Computed values

Calculations on the reaction Cl* + Hf(NMe2)4 → NMe2* + HfCl(NMe2)3 (Hf(NMe2)4 = tetrakis(dimethylamido)hafnium) on β-Si3N4(0001) with 6.0 Cl and 6.0 NH per nm² (1.50 nm² cell, gas at 10 Pa) with transition-state theory on r²SCAN+rVV10 (remark: this method missed its lab check on sticking probabilities) yield a log10 of net reaction events per site per second at 150 °C, disregarding competing reactions of -24.7, a log10 of net reaction events per site per second at 250 °C, disregarding competing reactions of -21.2, a log10 of net reaction events per site per second at 350 °C, disregarding competing reactions of -18.9 and a log10 of net reaction events per site per second at 450 °C, disregarding competing reactions of -17.1.

With transition-state theory on optB88-vdW//r²SCAN+rVV10, we obtain for the reaction O-H* + Ta(NtBu)(NMe2)3 → O-Ta(NtBu)(NMe2)2* + HNMe2 (Ta(NtBu)(NMe2)3 = (tert-butylimido)tris(dimethylamido)tantalum) at a full inhibitor layer of (dimethylamino)trimethylsilane (bound by SiMe3(NMe2) + H* → SiC3H9* + C2H7N; 2.8 per nm²) on a-SiO2 with an OH site density of 4.1 sites/nm² (surface cell area 1.45 nm², p = 10 Pa) (remark: not checked against measurements; from a constrained structure, not a true saddle; one patch of a glass that a learned potential made; the slab has a lower form; with estimated vibrations) a log10 of net reaction events per site per second at 150 °C, disregarding competing reactions of -18.3, a log10 of net reaction events per site per second at 250 °C, disregarding competing reactions of -15.6 and a log10 of net reaction events per site per second at 350 °C, disregarding competing reactions of -13.8.